Simulation summary

compound & space group & method & result \\
\hline
Ca2AuN & Cmcm & r2SCAN meta-GGA & calculated electronic band gap 0.0 eV \\
Ga$_2$V$_5$C$_3$ & R$\bar{3}$m, #166 & r2SCAN meta-GGA & net magnetic moment μ 0.0 μB per atom \\
PbRb$_2$O$_3$ & Cmc2$_1$, #36 & DD-r2SCANH with spin-orbit coupling & calculated electronic band gap 4.0 eV \\
Hf$_3$CaS$_6$ & C2/m, #12 & r2SCAN+rVV10 & shear modulus 39 GPa; Young's modulus (Y) 96 GPa \\